DFT results

a PtSi/Cd₂SeTe(110) stack was studied in r²SCAN with HSE06 band edges (remark: this method failed a lab check: a barrier's change between two contacts on one III–V crystal; this method failed a lab check: a barrier's change between two nitrides or other such compounds on Si or Ge), where its φBn equals -0.182 eV and its φBp equals 1.28 eV.

Pd2Si on BP(001) was studied in r²SCAN with HSE06 band edges (remark: this method failed a lab check: a barrier's change between two contacts on one III–V crystal; this method failed a lab check: a barrier's change between two nitrides or other such compounds on Si or Ge), where its φBn equals 1.45 eV and its φBp equals 0.496 eV.

Within r²SCAN+rVV10 with HSE06 band edges, CaWO₄(001) covered by Ir(100) (remark: this method failed a lab check: a barrier's change between two metals on one substrate) is found to have a φBn of 1.70 eV and a φBp of 3.89 eV.

Within r²SCAN+rVV10 with HSE06 band edges, P63/mmc Ta2GaC(0001) on Fm-3m MgO(100) (remark: this method failed a lab check: a barrier's change between two metals on one substrate) is found to have a φBn of 3.04 eV and a φBp of 3.66 eV.

Within r²SCAN+rVV10 with HSE06 band edges, AlAs(110) covered by Hf₃Al₃C₅(0001) (remark: this method failed a lab check: a barrier's change between two metals on one substrate) is found to have a φBn of 1.12 eV and a φBp of 0.859 eV.

Fm-3m Cu(100) on Pnma YAlO3(001), fit 4 was studied in r²SCAN+rVV10 with HSE06 band edges (remark: this method failed a lab check: a barrier's change between two metals on one substrate), where its φBn equals 3.27 eV and its φBp equals 4.08 eV.

Within r²SCAN+rVV10 with HSE06 band edges, LiF(100) covered by Nb₆C₅(021) (remark: this method failed a lab check: a barrier's change between two metals on one substrate) is found to have a φBn of 4.78 eV and a φBp of 7.07 eV.

amorphous Si0.7La0.3O1.13N0.48 on 4H-SiC was studied in r²SCAN with hybrid band edges (remark: a learned potential made the glass; this method failed a lab check: barrier for electrons), where its ΔEc (Si₀.₇La₀.₃O₁.₁₃N₀.₄₈ relative to 4H-SiC) equals 2.02 eV.

a PtSi/InP(110) stack was studied in r²SCAN with HSE06 band edges (remark: this method failed a lab check: a barrier's change between two contacts on one III–V crystal; this method failed a lab check: a barrier's change between two nitrides or other such compounds on Si or Ge), where its φBn equals 0.351 eV and its φBp equals 0.985 eV.

Within r²SCAN with HSE06 band edges, a Ta/ZnS(110) stack (remark: this method failed a lab check: a barrier's change between two contacts on one III–V crystal; this method failed a lab check: a barrier's change between two nitrides or other such compounds on Si or Ge) is found to have a φBn of 0.814 eV and a φBp of 2.54 eV. In the lab, Ta on ZnS shows a Schottky barrier for electrons of 1.1 eV (300 K, n-type, highest reported value).

Within r²SCAN+rVV10 with HSE06 band edges, Im-3m Cr(110) on P42/nmc ZrO2(100) (remark: this method failed a lab check: a barrier's change between two metals on one substrate) is found to have a φBn of 0.610 eV and a φBp of 5.08 eV.

Within r²SCAN+rVV10 with HSE06 band edges, I4/mmm Gd2BiO2(101) on P63mc AlN(11-20) (remark: this method failed a lab check: a barrier's change between two metals on one substrate; 4f levels left out) is found to have a φBn of 2.56 eV and a φBp of 3.08 eV.